DFT results

With RPBE//rev-vdW-DF2, we obtain for the deposition of W(s) from WBr5(g) and 5/4 CH3OH(g), releasing 5/4 CO(g) and 5 HBr(g) (remark: this method missed its lab check, putting depositions too far uphill) an electronic reaction energy of 2.55 eV, a reaction free energy with each gas at 1 bar (200 °C) of -0.60 eV, a reaction free energy with each gas at 1 bar (300 °C) of -1.13 eV and a reaction free energy with each gas at 1 bar (400 °C) of -1.65 eV.

Calculations on an O atom (neighbours Ga at 1.87 Å (which has 4 O), In at 2.11 Å (4 O), In at 2.12 Å (5 O); 3.29 Å from the defect) at an O vacancy (charge 0; the missing O was bonded to 3 In and 1 Ga; nearest metals In at 1.6 Å, In at 2.2 Å, In at 2.5 Å, Ga at 2.6 Å and Zn at 3.4 Å) in low-density amorphous InGaZnO4 (4.75 g/cm³) (1 eV broadening, energy scale calibrated to ZnO's measured peak) with LAK with a full core hole on r²SCAN geometries (remark: such values missed their lab check; a learned potential made the glass) yield an onset of the O K-edge absorption (where the cross-section reaches 0.25 Mb) of 531.38 eV, a centroid of the O K-edge absorption (over 528 to 548 eV) of 538.71 eV, a peak energy of the O K-edge absorption (1st of 3 peaks) of 534.0 eV, a peak energy of the O K-edge absorption (2nd of 3 peaks) of 538.5 eV and a peak energy of the O K-edge absorption (3rd of 3 peaks) of 540.5 eV.

With DD-RSH-CAM, we obtain for interstitial Ru in 3R-MoS2 (R3m) (remark: a lower state may be missing; less sure for a partly filled d or f shell; a charge may not be stable; this method missed its lab check) a transition level below conduction band (-1/-2) of 0.16 eV.

Calculations on a C atom (in C9H17N2Zr; bonded to H, 2 C and Zr; one of 5 alike) of reacted ZrCp(NMe2)3 (split into C9H17N2Zr (on Mo and O) and C2H6N (on Mo)) on Mo(110)-(2×1) with 0.5 ML of O in threefold hollow sites (coverage 0.89 per nm²) with r²SCAN ΔSCF on r²SCAN+rVV10 geometries (remark: not checked against measurements; other products may be lower) yield a core-level C 1s binding-energy shift (relative to C bonded to H, 2 C and Zr in gaseous ZrCp(NMe2)3, after adding the adsorbate-free surface's work function) of 0.17 eV.

Calculations on an O atom (bonded to 2 Ga and 1 Zn; 3.03 Å from the defect) at an O vacancy holding one H (charge +1; as H on metal; the missing O was bonded to 2 Ga and 1 Zn; nearest metals Ga at 1.6 Å, Zn at 1.9 Å, Ga at 2.1 Å, Zn at 3.4 Å and Zn at 3.7 Å) in non-crystalline Ga-Zn oxide of metal composition Ga:Zn = 2:1 with HSE06 on r²SCAN geometries (remark: such values missed their lab check; a learned potential made the glass) yield a quadrupole coupling C_Q of ¹⁷O of -5.14 MHz.

With r²SCAN+rVV10, we obtain for the reaction Ga-O + NH3 → Ga-NH2 + H-O of one molecule with one Ga-O bond in vitreous Ga2O3 (at one 1.79 Å bond picked for a low transition state and for a low product, with the attacked Ga bonded to 4 O, and the leaving O to 2 Ga at an angle of 103° to the bond) (remark: a learned potential made the glass; other bonds change too; includes a lasting rearrangement of the glass) a zero-point correction to the energy of the molecule beside the bond before it reacts (relative to the free gas and the empty glass) of 0.13 eV.

With r²SCAN+rVV10, we obtain for a C atom (in CH3AlCl; bonded to 3 H and Al) of the adsorbed product of the step AlMe2Cl → AlMeCl* + Me* on bare TiN (100) substrate (coverage 0.86 per nm²) (remark: the program warned about the relaxation's electronic state; the product may have lower forms) a shortest bond length C-H of 1.09 Å, a longest bond length C-H of 1.10 Å, a bond length C-Al of 1.98 Å and a height above the adsorbate-free surface's top heavy atom of 2.8 Å.

With r²SCAN on r²SCAN+rVV10 geometries, we obtain for a surface Rh atom (bonded to H and 9 Rh; level with the adsorbate-free surface's top heavy atom; one of 2 alike) beside the adsorbed product of the step NMe2* → MeN=CH2* + H* (earlier: NMe2 is adsorbed alone) on bare Rh(111) surface (coverage 1.01 per nm²) (remark: the product may have lower forms) a Bader charge of Rh (ground state) of -0.01 e and a Bader charge of Rh (with the core hole, counting its charge) of -0.13 e.

Calculations on a C atom (in CH3; bonded to 3 H, and to Al of the surface; one of 2 alike) of the adsorbed product of the step AlMe2* → AlMe* + Me* (earlier: AlMe3 monomer dissociates at its bond to Me) on bare Al(111) (coverage 0.91 per nm²) with r²SCAN ΔSCF on r²SCAN+rVV10 geometries (remark: not checked against measurements; the product may have lower forms) yield a core-level C 1s binding-energy shift (relative to C bonded to 3 H and Al in gaseous AlMe3, after adding the adsorbate-free surface's work function) of -2.29 eV, an initial-state part of the C 1s shift (relative to C bonded to 3 H and Al in gaseous AlMe3, after adding the adsorbate-free surface's work function) of 0.29 eV and a final-state (screening) part of the C 1s shift (relative to C bonded to 3 H and Al in gaseous AlMe3, after adding the adsorbate-free surface's work function) of -2.58 eV.

With HISS, we obtain for nitrogen on the oxygen site near the interface of a-Al2O3 on a-InGa3Zn2O8 (6.3 Å into the amorphous InGa3Zn2O8 from interface 1, at a site bonded to 1 Ga + 2 In + 1 Zn) (remark: one site in one model; includes a wider rearrangement of the stack; a lower state of another sort isn't counted; not converged with the cell's size; an unsure charge correction; its depth differs with its charge; the same calculation in HSE06 missed its lab check) an effective correlation energy U (charge +3) of 1.04 eV.

With LAK on r²SCAN geometries, we obtain for a Ga atom (bonded to 4 O; to 5 O without the defect; 2.50 Å from the defect) at an O vacancy (charge +2; the missing O was bonded to 1 In and 2 Ga; nearest metals In at 1.9 Å, Ga at 2.5 Å, Ga at 2.6 Å, Ga at 3.0 Å and Ga at 3.3 Å) in a-In–Ga–Zn–O with cation ratio In:Ga:Zn = 2:3:1 (remark: such values missed their lab check; a learned potential made the glass) a quadrupole coupling C_Q of ⁷¹Ga of 17.6 MHz.

With RPBE//rev-vdW-DF2, we obtain for SiH2Cl adsorbed on the Ni/Si-terminated (111) surface of NiSi precovered with 1.9 dmap per nm² (1.54 nm² cell, dmap: 1-dimethylamino-2-propoxide) (remark: the same calculation in rev-vdW-DF2 missed its lab check on clean surfaces; the layer has a lower arrangement that the search missed) a formation energy (against SiH4(g), HCl(g) and H2(g)) of -0.86 eV.

With RPBE on rescaled rev-vdW-DF2 geometries, we obtain for interstitial N in the subsurface of Si/Ti-terminated TiSi(210) (axes b < c < a, the most weakly bound atom of an adsorbed layer of 10.3 N atoms/nm² (10 per cell), with the others left on the surface, most stable site up to 2.15 Å deep) (remark: the same calculation in rev-vdW-DF2 missed its lab check on pure metals; the layer reconstructs the surface, and other reconstructions may be lower; reference state: metastable, as a structure with one of the layer's atoms under the surface lies lower) an energy relative to N on the surface of -0.05 eV.

Calculations on Re_C in diamond (C) (charge +1, 2 unpaired electrons, no free-carrier scattering) with r²SCAN + T-matrix and Boltzmann transport (remark: this method missed its lab check on dopants that give free carriers; leaves out scattering by the defect's spin or reorientation) yield a lattice thermal conductivity at 300 K (1e17 defects/cm³) of 2310 W/(m K), a lattice thermal conductivity at 300 K (1e18 defects/cm³) of 2140 W/(m K), a lattice thermal conductivity at 300 K (1e19 defects/cm³) of 1370 W/(m K) and a lattice thermal conductivity at 300 K (1e20 defects/cm³) of 399 W/(m K).

Calculations on Cd on In's site next to P on In's site in zinc-blende InP (F-43m) (in its lowest form at each charge) with r2SCAN meta-GGA yield a relaxation volume (charge 0) of -11.8 Å³, a slope of the formation energy with tensile biaxial strain in the (001) plane (charge 0, minimum over orientations) of 38 meV/%, a slope of the formation energy with tensile biaxial strain in the (001) plane (charge 0, maximum over orientations) of 52 meV/%, a slope of the formation energy with tensile strain under uniaxial stress along [110] (charge 0, minimum over orientations) of -6 meV/% and a slope of the formation energy with tensile strain under uniaxial stress along [110] (charge 0, maximum over orientations) of 52 meV/%.

With r²SCAN+rVV10, we obtain for the reaction Si-H* + AlMe3 → Si-AlMe2* + CH4 (ligand exchange on a hydrogen-ended surface) on Si(110):H (one H per top-layer Si) (1.25 nm² cell) (remark: not checked against measurements) an adsorption energy before reaction (negative if bound) of -0.46 eV, a reaction energy (from the separated reactants to the separated products) of -0.64 eV, a reaction energy (from the separated reactants to the adsorbed products, before desorption) of -0.81 eV and a desorption energy of the gaseous product of 0.16 eV.

Calculations on an ordered monolayer of the phosphonic acid C8H19O3P (R-PO(OH)2 → RPO3H* + ½ H2, R = octyl) on clean niobium (110) surface with r²SCAN+rVV10 on rev-vdW-DF2 geometries (remark: not checked against measurements; a small difference, which magnifies errors) yield a reaction energy per added molecule (on going from 3.72 to 4.34 per nm², negative if favourable) of -3.8 eV and a reaction energy per added molecule (on going from 4.34 to 5.21 per nm², negative if favourable) of -3.2 eV.

Calculations on an O atom (bonded to 1 Si at 1.61 Å and 1 Ga at 1.83 Å with an angle of 155°; 3.0 Å from the defect's centre; 1.0 Å into the amorphous SiO2 from the interface at the Ga face (0001) of GaN) at a Ga dangling bond (backed by three N) with added Cl (charge 0; 0.1 Å into the amorphous SiO2 from the interface at the Ga face (0001) of GaN) in a stack of SiO2 on the polar faces of GaN with HSE06 hybrid DFT (remark: one small model of the interface) yield an intrinsic-atomic-orbital (IAO) charge of O (ground state) of -0.88 e.

Calculations on a bilayer of ZrSSe (Se-Zr-S from the bottom) on SnS2 in AbC BaC stacking (sites lettered from the bottom, anions in capitals, strained to a common lattice) with HSE06-D3(BJ) on r²SCAN+rVV10 geometries (remark: not checked against measurements; sensitive to the layer spacing, which this method didn't relax) yield an energy relative to AbC AcB stacking of -14.48 meV per unit cell.

Calculations on a near-interface oxygen vacancy in the HfO2/Ga-terminated GaAs(001) stack (4.4 Å into the amorphous HfO2 from interface 2, the lower cation-terminated (001) face of GaAs against HfO2, at a site bonded to 3 Hf, Fermi level at the VBM of GaAs, against O2 molecules) with r2SCAN meta-GGA (remark: one site in one model; a lower structure may be missing; not checked against measurements) yield a formation energy (charge +2) of 3.80 eV.

With r2SCAN meta-GGA, we obtain for Au migration by the vacancy mechanism in IrAl (Pm-3m) (on Ir's site, paired with a vacancy of Ir) (remark: this method missed its lab check; the ideal crystal is unstable in this method; an upper bound) an activation energy of diffusion at a fixed vacancy concentration of 4.71 eV.

With LAK on r²SCAN geometries, we obtain for Zn2SnO4 (P4122) with Ce at 3.1×10²¹ cm⁻³ on 25% of Sn sites (periodic array of neutral dopants, at the undoped r2SCAN lattice, no spin-orbit coupling) (remark: not checked against measurements) a shift on doping of the lowest level into which the valence band edge splits of -0.065 eV, a spectral weight of the lowest level into which the valence band edge splits of 40 %, a shift on doping of the second-lowest level into which the valence band edge splits of -0.004 eV, a spectral weight of the second-lowest level into which the valence band edge splits of 18 %, a shift on doping of the third-lowest level into which the valence band edge splits of 0.078 eV and a spectral weight of the third-lowest level into which the valence band edge splits of 35 %.

With r²SCAN on HSE06 geometries, we obtain for Al on Hf's site next to N on O's site in HfO2 (Pca21) (charge +1, spin 1/2, on the O site with 3 Hf at a mean 2.10 Å, about C1 symmetry, nucleus: Hf with 7 O at 2.05 to 2.27 Å, 3.06 Å from the atom with the most spin) (remark: the electron may be partly the host's own; the isotropic part lacks core polarization) an isotropic ¹⁷⁷Hf hyperfine coupling a of 28.0 MHz and an axial ¹⁷⁷Hf hyperfine coupling b (A∥ = a + 2b) of 2.16 MHz.

Calculations on an ordered monolayer of the thiol C7H8S (R-SH → RS* + H*, R = benzyl, H* on a surface anion) on uncoated GaN(10-10) substrate (4.06 molecules per nm², 2 per cell) with optB88-vdW on rev-vdW-DF2 geometries (remark: not checked against measurements) yield a reaction energy per molecule (from the uncoated surface and the gas, negative if favourable) of -3.30 eV.